Calculated properties

Within DFT-HSE06, a neutral V_{In} center (next to 4 P) in In4NP3 in Amm2, orthorhombic (32 atoms/cell) (remark: doubtful) is found to have a net spin magnetic moment per cell of 0.250 Bohr magnetons and a maximum atom-resolved spin moment of 0.057 Bohr magnetons.
A neutral V_{Sb} center in cobalt antimonate in P-31m, trigonal (27 atoms/cell) was studied in mTASK (remark: not the ground state), where its net spin magnetic moment per cell equals 14 Bohr magnetons and its maximum atom-resolved spin moment equals 3.136 Bohr magnetons.
A Fe_{Mg} center (4-fold site) in magnesium boron nitride in P63/mmc, hexagonal (1/18 substitution) was studied in PBEsol+SOC, where its net spin magnetic moment per cell equals 4.059 Bohr magnetons, its maximum atom-resolved spin moment equals 3.277 Bohr magnetons and its magnitude of the largest atomic orbital magnetic moment equals 0.273 Bohr magnetons.
A neutral V_{Ba} center (site 1 of 2) in Ba3As2P in P-62m, hexagonal (36 atoms/cell) was studied in rev-vdW-DF2 (remark: doubtful: the moment doesn't fit the electron count, so bands are partly filled on this k-mesh), where its net spin magnetic moment per cell equals 1.696 Bohr magnetons and its maximum atom-resolved spin moment equals 0.116 Bohr magnetons.
Within DFT (LDA), a neutral V_{As} center (site 3 of 4) in AlGa2As3 in R3, rhombohedral (48 atoms/cell) (remark: doubtful) is found to have a net spin magnetic moment per cell of 0.000 Bohr magnetons and a maximum atom-resolved spin moment of 0.000 Bohr magnetons.
A neutral V_{Rb} center in InScRb2Br6 in R-3, rhombohedral (30 atoms/cell) was studied in DFT-PBEsol, where its net spin magnetic moment per cell equals 1 Bohr magnetons and its maximum atom-resolved spin moment equals 0.298 Bohr magnetons.
Within DFT (LDA), B substituting for Zn (site 1 of 2) in beta-ZnP2 in P21/c (1 in 8) (remark: doubtful) is found to have a net spin magnetic moment per cell of 0.000 Bohr magnetons and a maximum atom-resolved spin moment of 0.000 Bohr magnetons.
Cd substituting for B in CsBC4N4 in C2/c (1 in 4) was studied in AM05, where its net spin magnetic moment per cell equals 1 Bohr magnetons and its maximum atom-resolved spin moment equals 0.126 Bohr magnetons.
A neutral V_{Sc} center in Ga2InScN4 in R-3m, rhombohedral (32 atoms/cell) was studied in r²SCAN-L, where its net spin magnetic moment per cell equals 3 Bohr magnetons and its maximum atom-resolved spin moment equals 0.196 Bohr magnetons.
A neutral O_{i} center in GaFeCsF6 in P312, trigonal (27 atoms/cell) was studied in DFT-PBEsol, where its net spin magnetic moment per cell equals 14 Bohr magnetons and its maximum atom-resolved spin moment equals 3.788 Bohr magnetons.
Ni substituting for Cu in YCuOSe in P4/nmm (1 in 8) was studied in DFT-r2SCAN, where its net spin magnetic moment per cell equals 1 Bohr magnetons and its maximum atom-resolved spin moment equals 0.735 Bohr magnetons.
Within DFT-PBEsol, Sb substituting for Te in Rb2NaLiTe2 in P-4m2 (1 in 8) is found to have a net spin magnetic moment per cell of 1 Bohr magnetons and a maximum atom-resolved spin moment of 0.254 Bohr magnetons.
An As_{Te} center in HgCd2MgTe4 in I-4, tetragonal (1/16 substitution) was studied in DFT-HSE06 (remark: doubtful), where its net spin magnetic moment per cell equals 0.494 Bohr magnetons and its maximum atom-resolved spin moment equals 0.131 Bohr magnetons.
A neutral V_{Cd} center (site 5 of 5) in Cd5S4Se in Cm, monoclinic (30 atoms/cell) was studied in PBEsol+D3(BJ) (remark: doubtful: the moment doesn't fit the electron count, so bands are partly filled on this k-mesh), where its net spin magnetic moment per cell equals 0.864 Bohr magnetons and its maximum atom-resolved spin moment equals 0.173 Bohr magnetons.
A neutral Y vacancy in YInSe3 in R3c (30-atom cell) was studied in optB86b-vdW, where its net spin magnetic moment per cell equals 1 Bohr magnetons and its maximum atom-resolved spin moment equals 0.262 Bohr magnetons.
A Pd_{Ge} center in L12 Fe3Ge (1/8 substitution) was studied in DFT-r2SCAN (remark: doubtful: the k-mesh, or the interpolation on it, may be too coarse), where its net spin magnetic moment per cell equals 60.85 Bohr magnetons.
A Te_{Br} center in a sheet of CuC2NH2Br (25% Te-doped) was studied in DFT (LDA) (remark: doubtful), where its net spin magnetic moment per cell equals 0.333 Bohr magnetons and its maximum atom-resolved spin moment equals 0.068 Bohr magnetons.
Within DFT-PBEsol, a neutral V_{Zr} center in HZO in I41/amd, tetragonal (24 atoms/cell) (remark: doubtful: the moment doesn't fit the electron count, so bands are partly filled on this k-mesh) is found to have a net spin magnetic moment per cell of 2.781 Bohr magnetons and a maximum atom-resolved spin moment of 0.280 Bohr magnetons.
Within DSH, a Sb_{Be} center in bromellite (beryllia) (1/24 substitution) is found to have a net spin magnetic moment per cell of 1 Bohr magnetons and a maximum atom-resolved spin moment of 0.516 Bohr magnetons.
A K_{Sr} center in TaCoSr2O6 in Fm-3m, cubic (1/8 substitution) was studied in TASK (remark: doubtful: the cells may be in different spin or electronic states, so their differences needn't come from the stated change), where its net spin magnetic moment per cell equals 17 Bohr magnetons and its maximum atom-resolved spin moment equals 3.182 Bohr magnetons.
A neutral S_{i} center in ZrMnY2S6 in R3, rhombohedral (30 atoms/cell) was studied in DFT-r2SCAN, where its net spin magnetic moment per cell equals 15 Bohr magnetons and its maximum atom-resolved spin moment equals 4.418 Bohr magnetons.
Within DFT (LDA), a Ga_{Pb} center in zero-dimensional perovskite tetracesium lead hexabromide in R-3c, rhombohedral (1/4 substitution) is found to have a net spin magnetic moment per cell of 1 Bohr magnetons and a maximum atom-resolved spin moment of 0.436 Bohr magnetons.
A neutral Ag_{i} center in Ag3FrS2 in P-3m1, trigonal (36 atoms/cell) was studied in r²SCAN+D4 (remark: doubtful: the moment doesn't fit the electron count, so bands are partly filled on this k-mesh), where its net spin magnetic moment per cell equals 0.744 Bohr magnetons and its maximum atom-resolved spin moment equals 0.163 Bohr magnetons.
A Nb_{Y} center in hexagonal yttria in P-3m1, trigonal (1/18 substitution) was studied in DFT-r2SCAN, where its net spin magnetic moment per cell equals 2 Bohr magnetons.
Within DFT-PBEsol, a neutral V_{Mn} center in HfMnF6 in Fm-3m, cubic (32 atoms/cell) is found to have a net spin magnetic moment per cell of 13 Bohr magnetons and a maximum atom-resolved spin moment of 3.757 Bohr magnetons.
A neutral V_{Cs} center in Bi2MgSrCs2 in P-4m2, tetragonal (24 atoms/cell) was studied in HISS, where its net spin magnetic moment per cell equals 1 Bohr magnetons and its maximum atom-resolved spin moment equals 0.292 Bohr magnetons.
Within DFT-r2SCAN, a Pd_{Ir} center in Al4Ni2CoIr in R-3m, rhombohedral (1/4 substitution) (remark: doubtful: two programs disagree under PBEsol) is found to have a net spin magnetic moment per cell of 6.989 Bohr magnetons.
A Se_{I} center in Li3ClI2 in Imm2, orthorhombic (1/10 substitution) was studied in DFT-PBEsol, where its net spin magnetic moment per cell equals 1 Bohr magnetons and its maximum atom-resolved spin moment equals 0.461 Bohr magnetons.
A Gd_{In} center in NaCl-type indium monoselenide (1/16 substitution) was studied in DFT-HSE06, where its net spin magnetic moment per cell equals 7.412 Bohr magnetons and its maximum atom-resolved spin moment equals 6.895 Bohr magnetons.
Within DFT-r2SCAN, a neutral V_{Ge} center (site 9 of 10) in SnGe10Si in P3m1, trigonal (48 atoms/cell) (remark: doubtful) is found to have a net spin magnetic moment per cell of 0.222 Bohr magnetons and a maximum atom-resolved spin moment of 0.052 Bohr magnetons.
A W_{Ni} center (site 1 of 2) in Ni4BaO8 in R-3m, rhombohedral (6.25% W-doped) was studied in DFT-r2SCAN, where its net spin magnetic moment per cell equals 10 Bohr magnetons and its maximum atom-resolved spin moment equals 1.006 Bohr magnetons.
Within DFT-r2SCAN, a neutral V_{Al} center in TaTiAlO6 in P42nm, tetragonal (36 atoms/cell) (remark: doubtful: the moment doesn't fit the electron count, so bands are partly filled on this k-mesh) is found to have a net spin magnetic moment per cell of 2.257 Bohr magnetons and a maximum atom-resolved spin moment of 0.328 Bohr magnetons.